First-principles data

We ran r2SCAN on La2Cu3InGa4 (P-4m2) and found that its mean atoms-in-molecules (AIM) basin volume for La is 22.4 Å3, its mean atoms-in-molecules (AIM) basin volume for Cu is 17.2 Å3, its mean atoms-in-molecules (AIM) basin volume for In is 22.2 Å3 and its mean atoms-in-molecules (AIM) basin volume for Ga is 18.9 Å3.

We ran r2SCAN on CeHO (R-3m) and found that its magnetic moment per atom is 0.0 μ_B/atom.

When Zr2CoRh (Pmc21) is calculated with r2SCAN, the electric field gradient (EFG) V_zz at cobalt nuclei is 2.37 ×10²¹ V/m², the electric field gradient asymmetry η at the cobalt nucleus is 0.55, the Co NQCC (absolute value) is 24.1 MHz, the highest zero-field quadrupole resonance frequency of the Co nuclei is 5.00 MHz, the electric field gradient (EFG) V_zz at rhodium nuclei is -7.17 ×10²¹ V/m² and the electric field gradient asymmetry η at the rhodium nucleus is 0.36.

We ran r2SCAN+rVV10 on RbNa2ScI6 (R3) and found that its rubidium 4p occupation number per atom is 6.0, its DOS-weighted average of E − E_VBM over occupied Rb 4p states is -9.73 eV, its scandium 3d occupation number per atom is 1.6, its iodine 5p occupation number per atom is 5.5 and its DOS-weighted average of E − E_VBM over occupied I 5p states is -1.10 eV.

When C14H11N3O2 (P-1) is calculated with r2SCAN+rVV10, the conduction-band density-of-states effective mass is 11 m_0, the conduction-band effective DOS at 300 K is 9.4e+20 cm^-3, the energy separation between the two lowest conduction bands is 0.04 eV, the hole effective mass m_h* is 15 m_0, the m*_DOS,h is 10 m_0 and the N_v at 300 K is 8.1e+20 cm^-3.

When Y5In3 (I4/mcm) is calculated with r2SCAN, the average QTAIM charge of Y is 1.35 e and the average QTAIM charge of In is -2.25 e.

We ran r2SCAN on Eu2BiS4 (Pnma) and found that its elastic constant C11 is 111 GPa, its elastic constant C12 is 39.7 GPa, its elastic constant C13 is 38.0 GPa, its elastic constant C22 is 115 GPa, its elastic constant C23 is 42.5 GPa and its elastic constant C33 is 98.8 GPa.

When KPbAcO3 (P21/m) is calculated with r2SCAN with spin–orbit coupling, the valence-band spin splitting Δ_v is 0.00 meV, the k-linear spin-splitting coefficient of the valence band is 0.00 eV Å, the conduction-electron spin splitting is 0.00 meV and the conduction-band spin-splitting constant α is 0.00 eV Å.

When AuGeTe (Pmn21) is calculated with r2SCAN+rVV10, the bare conduction-electron plasma energy E_p is 3.71 eV, the lowest unscreened intraband plasma energy over electric-field directions is 1.42 eV, the first (lowest) plasmon energy is 1.11 eV, the photon-energy span of the clear window above the plasmon is 0.00 eV, the solar absorptance at zero transmittance is 51 % and the T_lum (film thickness 10 nm) is 19 %.

When ordered In1.5Al0.5O3 (R-3) is calculated with r2SCAN, the effective mass of electrons in the (001) plane is 0.25 m_0 and the effective electron mass in the c direction is 0.26 m_0.

We ran r2SCAN on NbRh4Ga5 (P4/mmm) and found that its worst-axis ρ_0λ is 31.7 ×10⁻¹⁶ Ω m².

We ran r2SCAN+U on Cs4UCl7 (C2/m) and found that its conduction-band density-of-states effective mass is 2.7 m_0, its conduction-band effective DOS at 300 K is 1.1e+20 cm^-3, its energy separation to the next conduction band of the same spin is 0.02 eV, its E_CBM(opposite spin) − E_CBM is 0.56 eV, its hole effective mass m_h* is 27 m_0 and its m*_DOS,h is 18 m_0.

We ran r2SCAN on Ca8Zn2Ga (C2/m) and found that its average QTAIM charge of Ca is 1.15 e, its average QTAIM charge of Zn is -3.00 e and its average QTAIM charge of Ga is -3.19 e.

When CsTaI6 (C2/c) is calculated with r2SCAN+rVV10, the elastic constant C11 is 29.7 GPa, the elastic constant C12 is 7.5 GPa, the elastic constant C13 is 6.2 GPa, the elastic constant C22 is 24.2 GPa, the elastic constant C23 is 7.4 GPa and the elastic constant C33 is 28.0 GPa.

We ran r2SCAN+U on Cs2Cu2PuO6 (C2/m) and found that its average volume per atom is 18 Å^3/atom.

When dirubidium peroxide (Rb2O2) (Cmce) is calculated with r2SCAN, the hole eff. mass (b direction) is 7.4 m_0, the m*_h,a is 11 m_0 and the m_h* along c is 21 m_0.